First-principles data

the pre-reactive complex for gas-phase ligand exchange between AlH(C2H5)2 and BH3 to form AlH2(C2H5) and BH2CH2CH3 (2S+1 = 1) was studied in ωB97X-D3(BJ), where its Al-C internuclear distance for the bond broken in going from reactants to products equals 1.95 Å, its Mayer bond order of the reaction's scissile Al–C bond equals 1.08, its B-H internuclear distance for the bond broken in going from reactants to products equals 1.28 Å, its Mayer bond order of the reaction's scissile B–H bond equals 0.54, its d(Al–H) for the bond formed by the reaction equals 1.77 Å and its Al-H MBO (bond formed on reaction) equals 0.41.
an intermediate of the gas-phase ligand exchange Ir(cod)Cp + AlCl3 → Ir(cod)Cl + AlCpCl2 (singlet, with both the old and the new bonds; cod: 1,5-cyclooctadiene) was studied in ωB97X-D3(BJ), where its d(Al–C) for the bond formed by the reaction equals 2.03 Å and its Al-C MBO (bond formed on reaction) equals 0.93.
Within ωB97X-D3(BJ), the post-reaction complex of the ligand exchange TaH2(CH3)Cl2 + AlH3 → TaH3Cl2 + AlH2(CH3) in the gas phase (2S+1 = 1) is found to have a d(Al–C) for the bond formed by the reaction of 1.95 Å and an Al-C MBO (bond formed on reaction) of 1.10.
the gas-phase ligand-exchange reaction Al(C2H5)2Cl + Zn(C2H5)2 → Al(C2H5)3 + Zn(C2H5)Cl was studied in ωB97X-D3(BJ), where its d(Al–C) of the new bond in the first product equals 1.96 Å, its Mayer bond order of the first product's new aluminum–carbon bond equals 1.03, its net atomic charge of Al in the first product by Hirshfeld partitioning equals 0.57 e, its new Zn–Cl bond length in the second product equals 2.11 Å, its MBO(Zn–Cl) for the new bond in the second product equals 1.02 and its Hirshfeld charge at the Zn center of the second product equals 0.50 e.
Within ωB97X-D3(BJ), the post-reaction complex of the ligand exchange Ti(CH3)Cl3 + Al(C2H5)3 → Ti(C2H5)Cl3 + Al(C2H5)2(CH3) in the gas phase (2S+1 = 1) is found to have a d(Al–C) for the bond formed by the reaction of 1.96 Å and an Al-C MBO (bond formed on reaction) of 1.09.
Within ωB97X-D3(BJ), the gas-phase ligand exchange Ir(cod)Cp + Al(CH3)3 → Ir(CH3)(cod) + Al(CH3)2Cp (cod: 1,5-cyclooctadiene) is found to have a new Al–C bond length in the second product of 2.26 Å, a MBO(Al–C) for the new bond in the second product of 1.88 and a Hirshfeld charge at the Al center of the second product of 0.50 e.
the reactant complex of the gas-phase ligand exchange NiCp(NO) + AlH3 → NiH(NO) + AlH2Cp (2S+1 = 1) was studied in ωB97X-D3(BJ) (remark: spin-contaminated), where its d(Al–C) for the bond formed by the reaction equals 3.04 Å and its Al-C MBO (bond formed on reaction) equals 0.17.
Within ωB97X-D3(BJ), the gas-phase insertion Al(CH3)2Cl + SiHCl → Al(SiHClCH3)(CH3)Cl is found to have an Al–C interatomic distance for the bond that reacts in the first reactant of 1.94 Å, a Mayer bond order of the reacting Al-C bond in the first reactant of 1.10 and a Hirshfeld partial charge on the Al atom of the first reactant of 0.58 e.
the post-reaction complex of the ligand exchange AlH(CH3)2 + SnCl4 → AlH(CH3)Cl + Sn(CH3)Cl3 in the gas phase (2S+1 = 1) was studied in ωB97X-D3(BJ), where its Al-C internuclear distance for the bond broken in going from reactants to products equals 3.93 Å, its Mayer bond order of the reaction's scissile Al–C bond equals 0.00, its Sn-Cl internuclear distance for the bond broken in going from reactants to products equals 2.96 Å, its Mayer bond order of the reaction's scissile Sn–Cl bond equals 0.27, its d(Al–Cl) for the bond formed by the reaction equals 2.19 Å and its Al-Cl MBO (bond formed on reaction) equals 0.86.
an intermediate of the gas-phase ligand exchange Rh(EtCp)(cod) + AlH3 → RhH(cod) + AlH2(EtCp) (singlet, with both the old and the new bonds; cod: 1,5-cyclooctadiene) was studied in ωB97X-D3(BJ), where its d(Al–C) for the bond formed by the reaction equals 2.12 Å and its Al-C MBO (bond formed on reaction) equals 0.86.
Within ωB97X-D3(BJ), the transition state of the gas-phase protolysis Al(CH3CH(CH3)O)(CH3)(NH2) + NH3 → Al(CH3CH(CH3)O)(NH2)2 + CH4 (singlet reaction channel) is found to have a length of the Al-C bond being cleaved of 2.17 Å, an Al–C Mayer BO (bond being broken) of 0.62, a length of the H-N bond being cleaved of 1.34 Å, a H–N Mayer BO (bond being broken) of 0.39, a r_Al–N (forming bond) of 1.90 Å and a MBO(Al···N) for the bond being formed of 0.74.
the gas-phase insertion Al(CH3CH(CH3)O)(CH3)2 + SiHCl → Al(CH3CH(CH3)O)(SiHClCH3)(CH3) was studied in ωB97X-D3(BJ), where its Al–C interatomic distance for the bond that reacts in the first reactant equals 1.95 Å, its Mayer bond order of the reacting Al-C bond in the first reactant equals 1.08 and its Hirshfeld partial charge on the Al atom of the first reactant equals 0.61 e.
the reactant complex of the gas-phase ligand exchange NbCp(CO)4 + Al(CH3)3 → Nb(CH3)(CO)4 + Al(CH3)2Cp (singlet) was studied in ωB97X-D3(BJ), where its d(Al–C) for the bond formed by the reaction equals 2.67 Å and its Al-C MBO (bond formed on reaction) equals 0.17.
Within ωB97X-D3(BJ), the encounter complex in the gas-phase protolytic reaction of Al(C2H5)3 with PH3 yielding Al(C2H5)2(PH2) and C2H6 (2S+1 = 1) is found to have an Al-C internuclear distance for the bond broken in going from reactants to products of 1.98 Å, a Mayer bond order of the reaction's scissile Al–C bond of 1.00, a H-P internuclear distance for the bond broken in going from reactants to products of 1.41 Å, a Mayer bond order of the reaction's scissile H–P bond of 0.96, a d(Al–P) for the bond formed by the reaction of 2.56 Å and an Al-P MBO (bond formed on reaction) of 0.42.